Computed values

Formula; Symmetry; Theory; Density of states within about 0.2 eV of the Fermi level [states/eV per atom]
Ge3S2Te4; P3m1, no. 156; MVS; 0.475
Sc2AgLi; Cmcm; PBEsol; 1.086
MgSc3S; Cmcm, no. 63; TM; 0.865
Ta4Mn; I4/m, no. 87; r2SCAN+rVV10; 0.785